At the GGA-PBEsol level, BaY$_{2}$O$_{4}$ in Fd$\bar{3}$m shows a static dielectric constant κ of 15.5.
At the HSE06 level, HfVTi$_{2}$S$_{8}$ in P3m1 (in the HfZrTi$_{2}$S$_{8}$ lattice) shows a highest spin magnetic moment among all atomic sites of 1.146 Bohr magnetons.
According to MS1, Ru$_{2}$Si in Fm$\bar{3}$m has a N(E) within ~0.2 eV of E$_{F}$ of 1.096 states/eV per atom and a Fermi-surface average of v$_{F}$ of 5.063 10⁵ m/s.
According to rSCAN, NaSbS in P2$_{1}$/m (remark: doubtful: it includes the strain energy of another functional's geometry) has a formation energy per atom of -0.74 eV per atom.
According to LDA, CaSnSe2 in R-3m has an incompressibility of 58 GPa.
At the B3LYP level, Y$_{3}$Sc$_{2}$InN$_{6}$ in P2/m shows an average volume per atom of 13.6 Å³/atom.
According to GGA-PBEsol, Lu$_{2}$CrO$_{6}$ in I$\bar{4}$2m (in the Lu$_{2}$MoO$_{6}$ lattice) has a calculated direct band gap of 2.383 eV.
At the GGA-PBEsol level, TiZrCrMo3 in R3m shows a minimum optical phonon frequency ω$_{min}$ at the Γ point (imaginary modes negative) of 165.5 cm-1.
According to r²SCAN, NiGe$_{2}$ in Pnnm has an average volume per atom of 15.3 Å³/atom.
According to GGA-PBEsol, InAl$_{3}$PAs$_{3}$ in Pmm2 (at p = 8 GPa) has an average volume per atom of 21.3 Å³/atom.
According to PET-OMat-S (machine-learned potential), HfAuAg in I4mm has a G$_{Hill}$ of 29.35 GPa, an E$_{Hill}$ of 82.13 GPa, a C11 of 149.5 GPa, a C12 of 146.4 GPa, a C13 of 100.5 GPa and a C33 of 228.8 GPa.
According to N12, Rb3BrI2 in P-3m1 has an incompressibility of 10 GPa.